Q: What does GAM give for ordered AlAs0.5Sb0.5 (space group No. 115) (remark: doubtful)?
A: The static relative permittivity is 13.